Compound; Case; Theory; Remark; Result
(101)-oriented α-cristobalite SiO2 capped with 4.9 Cl atoms per nm² of surface; reaction MoOCl4 → MoOCl4(Cl)* (in which the surface's Si-Cl bond parts, with what it took from the surface in brackets), 1.63 nm² cell; optB88-vdW//r²SCAN+rVV10; not checked against measurements; reaction energy from the separated reactants to the adsorbed products -0.39 eV
H-terminated Si0.5Ge0.5(100)-(2×1) (one H per dimer atom); reaction Ge-H* + SiCl4 → Ge-SiCl3* + HCl, 1.22 nm² cell; optB88-vdW//r²SCAN+rVV10; "not checked against measurements; one random arrangement of the alloy; other bonds change too"; "reaction energy from the separated reactants to the adsorbed products -0.07 eV; ΔE, separated reactants → separated products 0.14 eV; byproduct desorption energy, E_des 0.21 eV"
amorphous MoO3 with 4.1 OH/nm² (model of the native oxide on Mo); "reaction BuPO3H2* → BuPO3H2 at a full inhibitor layer of butylphosphonic acid (bound by BuPO3H2 + OH* → PC4H10O3* + H2O; 3.4 per nm²), 1.46 nm² cell"; rev-vdW-DF2//r²SCAN+rVV10; "r2SCAN+rVV10 missed its lab check on layers' densities and losses; one patch of a glass that a learned potential made"; reaction energy with products at infinite separation 2.17 eV
W(110) surface covered by half a monolayer of oxygen on triply coordinated sites in a (2×1) pattern; reaction Ru(EtCp)2 → Ru(EtCp)* + EtCp* (Ru(EtCp)2 = bis(ethylcyclopentadienyl)ruthenium), 1.13 nm² cell; optB88-vdW//r²SCAN+rVV10; not checked against measurements; reaction energy from the separated reactants to the adsorbed products, with the surface annealed -1.71 eV
clean copper (111) surface; "reaction [C6H6N]* + SiH3(NSi2H6) → NSi2H6* + [C6H6N]SiH3 at a full inhibitor layer of aniline (bound by aniline → C6H6N* + ½ H2; 5.4 per nm²), less one molecule per cell,, 1.48 nm² cell"; optB88-vdW//r²SCAN+rVV10; "not checked against measurements; other bonds change too; the by-product is still bonded"; ΔE_rxn from separated reactants to the byproduct-bound intermediate 0.11 eV
Mo(110), with half a layer of O in threefold hollows (2×1); "reaction MoCl5 → MoCl4* + Cl* at a full inhibitor layer of butanethiol (bound by BuSH → C4H9S* + ½ H2; 5.0 per nm²), 1.82 nm² cell"; rev-vdW-DF2//r²SCAN+rVV10; "not checked against measurements; includes a rearrangement of the surface"; reaction energy from the separated reactants to the adsorbed products -0.45 eV
OH-terminated amorphous HfO2 (6.7 OH nm⁻²); "reaction [C4H9S]* + Y(MeCp)3 → MeCp* + [C4H9S]Y(MeCp)2 (Y(MeCp)3 = tris(methylcyclopentadienyl)yttrium) at a full inhibitor layer of butanethiol (bound by BuSH + OH* → C4H9S* + H2O; 3.3 per nm²), less one molecule per cell,, 1.19 nm² cell"; rev-vdW-DF2//r²SCAN+rVV10; "not checked against measurements; one patch of a glass that a learned potential made; the separated products may be too high"; ΔE, separated reactants → separated products 1.78 eV
W native oxide, modeled as a-WO3 with 4.1 OH/nm²; "reaction O-H* + MoO2Cl2 → O-MoO2Cl* + HCl at a full inhibitor layer of butylphosphonic acid (bound by BuPO3H2 + OH* → PC4H10O3* + H2O; 1.4 per nm²), less one molecule per cell,, 1.46 nm² cell"; ωB97M-V//r²SCAN+rVV10; "not checked against measurements; one patch of a glass that a learned potential made"; "reaction energy from the separated reactants to the adsorbed products -0.42 eV; ΔE, separated reactants → separated products -0.28 eV"
amorphous Ta2O5 with 4.7 OH/nm² after CpRu(CO)2Et reacts as O-H* + RuCpEt(CO)2 → O-Ru(C5H5)(CO)2* + C2H6; reaction Ru(C5H5)(CO)2* + H2 → RuH(CO)2* + CpH, 1.27 nm² cell; ωB97M-V//r²SCAN+rVV10; "not checked against measurements; one patch of a glass that a learned potential made; other bonds change too; the gaseous product is hardly bound there; the slab has a lower form"; reaction energy from the separated reactants to the adsorbed products 1.17 eV
bare Ru(0001); "reaction Cu(hfac)2 → Cu(hfac)* + hfac* (Cu(hfac)2 = bis(hexafluoroacetylacetonato)copper) at a full inhibitor layer of (dimethylamino)trimethylsilane (bound by SiMe3(NMe2) → SiC5H14N* + ½ H2; 1.9 per nm²), less one molecule per cell,, 1.57 nm² cell"; r²SCAN+rVV10; not checked against measurements; reaction energy from the separated reactants to the adsorbed products -4.40 eV
TiN(111) capped with a complete F layer in place of the next N layer; reaction F* + MoCl5 → Cl* + MoFCl4, 0.93 nm² cell; r²SCAN+rVV10; not checked against measurements; "reaction energy from the separated reactants to the adsorbed products -1.29 eV; ΔE, separated reactants → separated products -0.14 eV; byproduct desorption energy, E_des 1.15 eV"
θ-TaN(0001) with a complete NH layer occupying the sites of the next N layer; reaction N-H* + MoF6 → N-MoF5* + HF, 0.89 nm² cell; RPBE//r²SCAN+rVV10; "not checked against measurements; its electronic state is in doubt"; "reaction energy from the separated reactants to the adsorbed products 0.28 eV; ΔE, separated reactants → separated products 0.04 eV; byproduct desorption energy, E_des -0.24 eV"
pristine C54-TiSi2(001); reaction HfCp(OMe)3 → Hf(C5H5)(OMe)2* + OMe* (HfCp(OMe)3 = (cyclopentadienyl)trimethoxohafnium), 1.57 nm² cell; RPBE//r²SCAN+rVV10; "not checked against measurements; other bonds change too; the slab has a lower form"; reaction energy from the separated reactants to the adsorbed products -1.16 eV
non-crystalline Al2O3 with an areal fluorine density of 7.2 atoms nm⁻²; reaction Hf(OtBu)4 → Hf(OtBu)3* + OtBu* (Hf(OtBu)4 = tetrakis(tert-butoxo)hafnium), 2.22 nm² cell; HSE06-D3(BJ)//r²SCAN+rVV10; "not checked against measurements; one patch of a glass that a learned potential made; the slab has a lower form"; reaction energy from the separated reactants to the adsorbed products -4.03 eV
Cu2O(100) with 5.6 bridging OH per nm² (a model of copper's native oxide), carrying the product of Ru(cymene)(chd) → C16H21Ru* + H* (by C-H scission, and then H2O leaves to the gas, taking the surface's OH with it); reaction Ru(cymene)(C6H7)* + H2 → RuH(C6H7)(cymene·H)*, 1.43 nm² cell; r²SCAN+rVV10; "not checked against measurements; the precursor's own reaction is doubtful"; reaction energy from the separated reactants to the adsorbed products 0.90 eV
wurtzite CoO(0001) with 5.7 bridging OH per nm² (a model of cobalt's native oxide); "reaction C4H12NSi* + H2 → C4H13NSi + H* at a full inhibitor layer of bis(dimethylamino)dimethylsilane (bound by SiMe2(NMe2)2 + H* → SiC4H12N* + C2H7N; 2.8 per nm²), 1.40 nm² cell"; HSE06-D3(BJ)//r²SCAN+rVV10; r2SCAN+rVV10 missed its lab check on layers' densities and losses; "reaction energy from the separated reactants to the adsorbed products 1.04 eV; ΔE, separated reactants → separated products 1.93 eV; byproduct desorption energy, E_des 0.89 eV"